Ba2Pt4Sn3Ge [P-4m2]; DFT (r2SCAN); unscreened Drude plasma energy: 4.21 eV; smallest eigenvalue of the unscreened plasma frequency tensor: 2.36 eV; lowest plasmon frequency: 11.76 eV; plasmonic quality factor −ε1/ε2 at 633 nm: 0.76; percentage of solar radiation absorbed by an opaque slab: 38 %; visible light transmittance of a 10 nm film: 39 %
intermetallic Nb3W2Mo2 [#166]; DFT (r2SCAN); ε″ (interband, 3 eV): 21; ε″ (interband, 5 eV): 24